First-principles data

Formula, Case, Method, Remark, log10 of the uptake rate on TiN(100) over that on HfO2 at 250 °C
bare TiN(100) versus amorphous HfO2 with 6.7 OH per nm², "initial uptake of MoO2Cl2 after the inhibitor (dimethylamino)trimethylsilane (100 Pa; a layer with a one-molecule gap in each cell wherever it stays), precursor at 10 Pa", transition-state theory on rev-vdW-DF2//r²SCAN+rVV10 (no better than guessing on published processes), "this method missed its lab check on sticking probabilities; first steps on ideal surfaces, not a film's selectivity; one patch of a glass that a learned potential made; this approach missed its lab check on selectivity", 0.6